fluorite-type AmO2
functional: PBEsol+U
remark: doubtful
density of electronic states g(E) within roughly 0.4 eV on either side of the Fermi level: 0.534 states/eV per atom
DOS spin polarization near EF: 99.99 %

KBr3 in P-1, No. 2, (001) slab, slab thickness = 14.0 Å
functional: PBEsol
specific surface energy: 0.10 J/m2

Ni3In in P63/mmc, Sn substituting for In, 1 in 6
functional: BLYP
remark: doubtful: the average over energy may be far from the value at the Fermi level itself, and can even change the other way
DOS spin polarization near EF: -13.14 %

Ta3Sr2NaO9 in P-3m1, No. 164
functional: MS0
density of electronic states g(E) within roughly 0.4 eV on either side of the Fermi level: 0.190 states/eV per atom

Pu2Rh2In in P4/mbm, (100) surface, 3.7 Å film
functional: PBEsol
density of electronic states g(E) within roughly 0.2 eV on either side of the Fermi level: 3.745 states/eV per atom
DOS spin polarization near EF: 83.89 %
largest single-site spin moment (m_max): 4.766 μ_B

Ga2ZnMgSr in I-4m2, No. 119, (100) slab, slab thickness = 8.7 Å
functional: r2SCAN
density of electronic states g(E) within roughly 0.2 eV on either side of the Fermi level: 0.482 states/eV per atom

FeGe2 in I4/mcm
functional: PBEsol
density of electronic states g(E) within roughly 0.4 eV on either side of the Fermi level: 0.561 states/eV per atom
DOS spin polarization near EF: -31.58 %
largest single-site spin moment (m_max): 1.162 μ_B
measured: ordered moment 1 μB (for Fe, 4.2 K, approximate)

RhLaAsF in P4/nmm, No. 129, (101) slab, slab thickness = 3.6 Å
functional: PBEsol
CBM depth below vacuum: 3.51 eV

Sr3Ca5 in Cmmm, Na substituting for Ca (site 2 of 3), 1 in 20
functional: r2SCAN
ΔE_sub: 0.20 eV

RbSnCl2I in P-1
functional: MACE-MPA-0 (machine-learned potential)
volume: 40.1 Å^3/atom

Pt2NbSe3Te3 in Cm, No. 8
functional: r²SCAN+rVV10
density of electronic states g(E) within roughly 0.4 eV on either side of the Fermi level: 0.511 states/eV per atom

Ga3InTe2Se2 in R3m, No. 160, neutral missing selenium atom (site 1 of 2), 32-atom cell, μi = μi(pure element)
functional: rVV10
ΔEf: 2.89 eV